{"compound": "barium tungsten sulfide BaWS4", "space_group": "I41/a", "method": "hybrid DFT (HSE06)", "computed least direct gap [eV]": 2.40}
{"compound": "LuHf7Os8 intermetallic", "space_group": "Pm-3m", "system": "spin-orbit: if heavy", "method": "Ziman's formula (on r²SCAN's electron-phonon coupling, with PBEsol's spin-orbit correction)", "rise of the phonon-limited resistivity with temperature at 300 K in r2SCAN, with any correction for spin-orbit coupling [% per K]": 0.357}
{"compound": "Cs2Hg2ZnTe4", "space_group": "Ibam", "method": "hybrid DFT (HSE06)", "computed band gap [eV]": 1.89}
{"compound": "magnesium cobalt oxide Mg17CoO18", "space_group": "P-3m1", "method": "r²SCAN+U", "remark": "the magnetic order is undecided", "largest atomic moment [μB]": 2.62, "magnetisation [T]": 0.10, "lead of parallel spins over the best other order [meV per magnetic atom]": 0.0}